Calculated properties

When GaRuO4 (P21/c) is calculated with r²SCAN, the first-order pressure coefficient of the electronic gap is -5.8 meV/GPa, the computed dE_g/d ln V is 1.30 eV, the computed slope of the minimum direct gap vs. ln(V/V_0) is 1.51 eV, the logarithmic volume derivative of the magnetic moment is 0.63 and the inverse volume compressibility is 222 GPa.

We ran r²SCAN on Hf2ON2 (P1) and found that its first-order pressure coefficient of the electronic gap is -5.6 meV/GPa, its computed dE_g/d ln V is 1.26 eV, its computed slope of the minimum direct gap vs. ln(V/V_0) is 0.84 eV and its inverse volume compressibility is 225 GPa.

When MnO2 (Pbcn) is calculated with r2SCAN+U, the first-order pressure coefficient of the electronic gap is 1.8 meV/GPa, the computed dE_g/d ln V is -0.42 eV, the computed slope of the minimum direct gap vs. ln(V/V_0) is -0.70 eV, the logarithmic volume derivative of the magnetic moment is 0.57 and the inverse volume compressibility is 227 GPa. In the lab, MnO2 (phase not stated) shows a bulk modulus of 340 GPa (polycrystal, adiabatic, Birch-Murnaghan fit, initial density 4.31 g/cm3, shock-wave Hugoniot).

When CsVBr3 (P63/mmc) is calculated with r2SCAN+U+rVV10, the first-order pressure coefficient of the electronic gap is -27.9 meV/GPa, the computed dE_g/d ln V is 0.55 eV, the computed slope of the minimum direct gap vs. ln(V/V_0) is 0.55 eV, the logarithmic volume derivative of the magnetic moment is 0.08 and the inverse volume compressibility is 19.6 GPa.

We ran r2SCAN+rVV10 on C9H14CuF3O3S (P-1) and found that its first-order pressure coefficient of the electronic gap is -41.2 meV/GPa, its computed dE_g/d ln V is 0.53 eV, its computed slope of the minimum direct gap vs. ln(V/V_0) is 0.40 eV and its inverse volume compressibility is 12.8 GPa.

When Cr2Ti5O13 (P-1) is calculated with r2SCAN+U, the first-order pressure coefficient of the electronic gap is -9.7 meV/GPa, the computed dE_g/d ln V is 1.96 eV, the computed slope of the minimum direct gap vs. ln(V/V_0) is 1.36 eV, the logarithmic volume derivative of the magnetic moment is 0.22 and the inverse volume compressibility is 202 GPa.

When KNb2Cl11 (P-1) is calculated with r2SCAN+rVV10, the first-order pressure coefficient of the electronic gap is -62.1 meV/GPa, the computed dE_g/d ln V is 0.80 eV, the computed slope of the minimum direct gap vs. ln(V/V_0) is 0.80 eV and the inverse volume compressibility is 12.9 GPa.

When Sr4Fe3IrO12 (P4/m) is calculated with r2SCAN+U, the first-order pressure coefficient of the electronic gap is 9.3 meV/GPa, the computed dE_g/d ln V is -1.49 eV, the logarithmic volume derivative of the magnetic moment is 0.12 and the inverse volume compressibility is 160 GPa.

When CsSbClF3 (I-42m) is calculated with r²SCAN, the first-order pressure coefficient of the electronic gap is -48.7 meV/GPa, the computed dE_g/d ln V is 0.76 eV, the computed slope of the minimum direct gap vs. ln(V/V_0) is 0.33 eV and the inverse volume compressibility is 15.6 GPa.

We ran r²SCAN on Mg3MoN4 (C2/m) and found that its first-order pressure coefficient of the electronic gap is -69.1 meV/GPa, its computed dE_g/d ln V is 7.06 eV, its computed slope of the minimum direct gap vs. ln(V/V_0) is 3.80 eV and its inverse volume compressibility is 102 GPa.

When GaSiAsS (P3m1) is calculated with r2SCAN+rVV10, the first-order pressure coefficient of the electronic gap is -326 meV/GPa, the computed dE_g/d ln V is 8.21 eV and the inverse volume compressibility is 25.2 GPa.

We ran r2SCAN+rVV10 on C4H4N6S4Zn (P212121) and found that its first-order pressure coefficient of the electronic gap is -99.8 meV/GPa, its computed dE_g/d ln V is 1.78 eV, its computed slope of the minimum direct gap vs. ln(V/V_0) is 1.99 eV and its inverse volume compressibility is 17.8 GPa.

We ran r²SCAN on Rb2C2 (Pnma) and found that its first-order pressure coefficient of the electronic gap is 28.5 meV/GPa, its computed dE_g/d ln V is -0.56 eV, its computed slope of the minimum direct gap vs. ln(V/V_0) is 0.15 eV and its inverse volume compressibility is 19.7 GPa.

We ran r²SCAN on Nb9VO25 (I-4) and found that its first-order pressure coefficient of the electronic gap is 20.1 meV/GPa, its computed dE_g/d ln V is -3.20 eV and its inverse volume compressibility is 159 GPa.

When CrVAsO6 (P42nm) is calculated with r2SCAN+U, the first-order pressure coefficient of the electronic gap is -3.5 meV/GPa, the computed dE_g/d ln V is 0.87 eV, the computed slope of the minimum direct gap vs. ln(V/V_0) is 0.87 eV, the logarithmic volume derivative of the magnetic moment is 0.29 and the inverse volume compressibility is 248 GPa.

We ran r²SCAN on Ba3Mg2Cu2P4 (P-3m1) and found that its first-order pressure coefficient of the electronic gap is -22.5 meV/GPa, its computed dE_g/d ln V is 1.33 eV, its computed slope of the minimum direct gap vs. ln(V/V_0) is 0.34 eV and its inverse volume compressibility is 59.1 GPa.

When CaVO2(PO4) (P21/c) is calculated with r²SCAN, the first-order pressure coefficient of the electronic gap is 16.0 meV/GPa, the computed dE_g/d ln V is -1.41 eV, the computed slope of the minimum direct gap vs. ln(V/V_0) is -1.87 eV and the inverse volume compressibility is 88.2 GPa.

We ran r²SCAN on ordered FeSe1.5S0.5 (Pm) and found that its first-order pressure coefficient of the electronic gap is 5.2 meV/GPa, its computed dE_g/d ln V is -0.68 eV, its computed slope of the minimum direct gap vs. ln(V/V_0) is -1.85 eV and its inverse volume compressibility is 131 GPa.

When Ba2Gd2Si4O13 (C2/c) is calculated with r²SCAN, the first-order pressure coefficient of the electronic gap is 44.3 meV/GPa, the computed dE_g/d ln V is -3.89 eV, the computed slope of the minimum direct gap vs. ln(V/V_0) is -4.01 eV, the logarithmic volume derivative of the magnetic moment is 0.00 and the inverse volume compressibility is 87.9 GPa.

We ran r²SCAN on InMo4Se8 (F-43m) and found that its first-order pressure coefficient of the electronic gap is -12.0 meV/GPa, its computed dE_g/d ln V is 0.94 eV, its computed slope of the minimum direct gap vs. ln(V/V_0) is 0.84 eV, its logarithmic volume derivative of the magnetic moment is 0.62 and its inverse volume compressibility is 78.5 GPa.

We ran r²SCAN on Tb3CuSiSe7 (P63) (remark: 4f levels left out) and found that its first-order pressure coefficient of the electronic gap is -45.7 meV/GPa, its computed dE_g/d ln V is 2.79 eV, its computed slope of the minimum direct gap vs. ln(V/V_0) is 2.22 eV and its inverse volume compressibility is 61.0 GPa.

We ran r2SCAN+rVV10 on Ni2P2Se3S3 (P1) and found that its first-order pressure coefficient of the electronic gap is -48.2 meV/GPa, its computed dE_g/d ln V is 1.36 eV, its computed slope of the minimum direct gap vs. ln(V/V_0) is 1.31 eV, its logarithmic volume derivative of the magnetic moment is 0.13 and its inverse volume compressibility is 28.2 GPa.

We ran r2SCAN+rVV10 on Al2Se2S (Imm2) and found that its first-order pressure coefficient of the electronic gap is -84.2 meV/GPa, its computed dE_g/d ln V is 2.99 eV, its computed slope of the minimum direct gap vs. ln(V/V_0) is 2.99 eV and its inverse volume compressibility is 35.5 GPa.

We ran r²SCAN on CuPdF4 (Pc) and found that its first-order pressure coefficient of the electronic gap is -23.7 meV/GPa, its computed dE_g/d ln V is 1.86 eV, its computed slope of the minimum direct gap vs. ln(V/V_0) is 1.76 eV, its logarithmic volume derivative of the magnetic moment is 0.11 and its inverse volume compressibility is 78.7 GPa.